According to DFT-HSE06, an interstitial O2 molecule in amorphous In-Ga-Zn oxide (In:Ga:Zn = 3:1:1) (at a site beside a void where it rests at charge 0 as a triplet O2 molecule, with O bonded to no metal, and O bonded to no metal, Fermi level at the conduction band minimum, against O2 gas) (remark: a learned potential made the glass; not checked against measurements, and a related check on crystals missed; without dispersion; one site in one model; includes a lasting rearrangement of the glass) has a defect formation energy E^f[X^q] for q = -2 of 0.14 eV.

According to rev-vdW-DF2, CH adsorbed on Si-terminated tetragonal WSi2(112) precovered with 4.8 F per nm² (1.24 nm² cell) (remark: this method missed its lab check on clean surfaces) has a formation energy relative to CH4(g) and H2(g) of 0.83 eV.

At the HISS level, a C vacancy near the SiO2/4H-SiC(1-100) interface (1.2 Å into the 4H-SiC from interface 2, at a site bonded to 4 Si, Fermi level at the VBM of 4H-SiC, against graphite) (remark: one site in one model; not converged with the cell's size; not checked against measurements) shows an E^f (q = +2) of 1.69 eV.

At the rev-vdW-DF2 level, COOH on CO-precovered Ir(111) (3.9 CO/nm²) (in-plane cell area 1.03 nm²) (remark: this method missed its lab check on clean surfaces) shows a formation energy referenced to gas-phase H2O, CH4 and H2 of 1.20 eV and an adsorption energy difference from the bare surface (positive if weaker) of 0.18 eV.

At the RPBE//rev-vdW-DF2 level, atomic P adsorbed on Al/Cu-terminated η2-CuAl(001) (axes b < c < a) (remark: the same calculation in rev-vdW-DF2 missed its lab check) shows a formation energy relative to PH3(g) and H2(g) of -1.05 eV.

At the rev-vdW-DF2 level, Al(CH3)2* on Al/Co-terminated CoAl(110) precovered with 3.3 CH2CHCH2/nm² (in-plane cell area 0.91 nm²) (remark: this method missed its lab check on clean surfaces) shows a formation energy with Al(s), CH4(g) and H2(g) as reference states of -0.03 eV.

According to DFT-r2SCAN, an O vacancy capturing one H in amorphous In-Si-O (In:Si = 14:1) (mean over sites, Fermi level at the conduction band minimum, against ½O2 and ½H2) (remark: a learned potential made the glass; not checked against measurements) has a defect formation energy E^f[X^q] for q = +1 of 2.66 eV.

At the optB88-vdW//rev-vdW-DF2 level, H* on Rh(211) with 7.5 pre-adsorbed C* per nm² (in-plane cell area 1.07 nm²) (remark: the same calculation in rev-vdW-DF2 missed its lab check on clean surfaces; the surface itself rearranges; the search may have missed a lower arrangement of the layer; may include a further rebuilding of the surface) shows a formation energy w.r.t. H2 gas of -0.55 eV and an adsorption energy difference from the bare surface (positive if weaker) of -0.03 eV.

According to optB88-vdW//rev-vdW-DF2, SiH3SiH2SiH2 on the Si-terminated (10-12) surface of NbSi2 precovered with 6.5 Br/nm² (in-plane cell area 1.53 nm²) (remark: the same calculation in rev-vdW-DF2 missed its lab check on clean surfaces; the surface itself rearranges; an adsorbed state may be short-lived) has a formation energy relative to SiH4(g) and H2(g) of -0.24 eV and an adsorption energy difference from the bare surface (positive if weaker) of 1.17 eV.

At the RPBE//rev-vdW-DF2 level, HCO adsorbed on Ru(0001) precovered with 0.6 cymene per nm² (1.59 nm² cell, cymene: p-cymene) (remark: the same calculation in rev-vdW-DF2 missed its lab check on clean surfaces; an adsorbed state may be short-lived) shows a formation energy referenced to gas-phase CH4, H2O and H2 of 1.86 eV.

At the RPBE//rev-vdW-DF2 level, cyclo[CCCH2CCHCHCHCH] adsorbed on Al/Cu-terminated θ-CuAl2(101) (remark: the same calculation in rev-vdW-DF2 missed its lab check) shows a formation energy relative to CH4(g) and H2(g) of 12.57 eV.

At the DFT-r2SCAN level, interstitial Cl in amorphous Ga-Zn oxide (Ga:Zn = 1:5) (at a site where it rests at charge -1 as a chloride ion, with Cl bonded to Zn at 2.38 Å, Zn at 2.41 Å, Zn at 2.67 Å, Fermi level at the conduction band minimum, against ½Cl2) (remark: a learned potential made the glass; not checked against measurements; one site in one model; includes a lasting rearrangement of the glass) shows a defect formation energy E^f[X^q] for q = -1 of -1.87 eV.

According to rev-vdW-DF2, CH3C(C)C(CH)CH3 adsorbed on Al/Ru-terminated RuAl(110) (remark: this method missed its lab check) has a formation energy relative to CH4(g) and H2(g) of 4.79 eV.

At the DD-PBE0 level, an O vacancy capturing one H in amorphous In-Ta-O (In:Ta = 5:1) (mean over sites, Fermi level at the conduction band minimum, against ½O2 and ½H2) (remark: a learned potential made the glass; not checked against measurements; single trapped electrons weren't searched, and may be lower in hybrids) shows a defect formation energy E^f[X^q] for q = +1 of 3.55 eV.

At the DFT-r2SCAN level, F at an interstitial site in amorphous In-Ga-Zn oxide (In:Ga:Zn = 1:4:1 at. ratio) (site where it relaxes to a fluoride ion in the -1 charge state, F coordinated to Ga (1.88 Å) and In (2.18 Å), Fermi level at the CBM, relative to ½F2) (remark: a learned potential made the glass; not checked against measurements; one site in one model) shows a defect formation energy E^f[X^q] for q = -1 of -3.85 eV.

At the r2SCAN+rVV10//rev-vdW-DF2 level, AlH(CH3) adsorbed on Al-terminated γ-TiAl(110) precovered with 3.7 CH3CH(CH3)O per nm² (1.37 nm² cell) (remark: the same calculation in rev-vdW-DF2 missed its lab check on clean surfaces; the layer rearranges into a higher form than its reference, and a lower one may exist; the search may have missed a lower arrangement of the layer; the slab's lower magnetic state isn't used) shows a formation energy relative to Al(s) and CH4(g) of -0.88 eV and an adsorption energy difference from the bare surface (positive if weaker) of -0.51 eV.

At the optB88-vdW//rev-vdW-DF2 level, H adsorbed on the Ni/Si-terminated (111) surface of NiSi with 6.9 preadsorbed Cl atoms per nm² (in-plane cell area 1.16 nm²) (remark: the same calculation in rev-vdW-DF2 missed its lab check on clean surfaces; the layer rearranges into a higher form than its reference, and a lower one may exist) shows a formation energy w.r.t. H2 gas of 0.03 eV and an adsorption energy difference from the bare surface (positive if weaker) of 0.64 eV.

According to HISS, H at an interstitial site near the interface between the WS2 monolayer and its amorphous HfO2 overlayer (4.3 Å into the amorphous HfO2 from interface 1, bonded to 1 Hf + 1 O at charge +1, bonded to 2 Hf at charge -1, Fermi level at the VBM of monolayer WS2, against H2 molecules) (remark: one site in one model; not checked against measurements) has an E^f (q = +1) of -1.85 eV and an E^f (q = 0) of 2.77 eV.

At the RPBE//rev-vdW-DF2 level, atomic H adsorbed on Si-terminated tetragonal MoSi2(112) precovered with 6.5 I per nm² (1.24 nm² cell) (remark: the same calculation in rev-vdW-DF2 missed its lab check on clean surfaces; the surface itself rearranges; the layer rearranges into a lower form than its reference) shows a formation energy w.r.t. H2 gas of 0.13 eV and an adsorption energy difference from the bare surface (positive if weaker) of 0.60 eV.

At the DFT-HSE06 level, H_i close to the Si(001)–Al2O3 boundary (0.8 Å into the Si from interface 1, the upper (001) face of Si against Al2O3, bonded to 1 O at charge +1, bonded to 1 Si at charge -1, Fermi level at the VBM of Si, against H2 molecules) (remark: one site in one model; its rebonding leaves an atom further out short of a bond; not checked against measurements) shows an E^f (q = -1) of 2.26 eV.

At the rev-vdW-DF2 level, AlH(CH3) on the N(CH3)2-modified Al3Ta(110) slab (aluminum termination, initial N(CH3)2 surface density 3.6 per nm²) (in-plane cell area 1.4 nm²) (remark: this method missed its lab check on clean surfaces; an adsorbed state may be short-lived) shows a formation energy relative to Al(s) and CH4(g) of -0.27 eV and an adsorption energy difference from the bare surface (positive if weaker) of -0.31 eV.

At the DFT-HSE06 level, missing oxygen atom in amorphous In-W oxide with an In-to-W atomic ratio of 5:1 (averaged over 7 sites with 4 In neighbours around the O site, EF at the CBM, relative to ½O2) (remark: a learned potential made the glass; not checked against measurements; single trapped electrons weren't searched, and may be lower in hybrids) shows a defect formation energy E^f[X^q] for q = +2 of 3.31 eV.

According to DFT-HSE06, interstitial O near the interfaces of the Hf0.5Zr0.5O2/SiO2 stack on Si(001) (0.7 Å into the amorphous SiO2 from interface 2, the first interface of SiO2 with Hf0.5Zr0.5O2, bonded to 1 Hf + 2 Zr at charge 0, bonded to 1 Hf + 2 Si at charge -2, Fermi level at the VBM of Si, against O2 molecules) (remark: one site in one model; the defect moves or rebonds away from this site; not checked against measurements) has an E^f (q = 0) of 1.29 eV.

At the r2SCAN+rVV10//rev-vdW-DF2 level, TaCp(CO)3 adsorbed on N-terminated ε-TaN(10-11) (remark: the same calculation in rev-vdW-DF2 missed its lab check; some starts fell apart, so it may be short-lived) shows a ΔEf [Ta(s), CH4(g), H2O(g), H2(g) reference] of 6.94 eV.